{"formula": "2H-Si0.5Ge0.5", "xc": "AM05", "volume [Å³ per atom]": 21.5}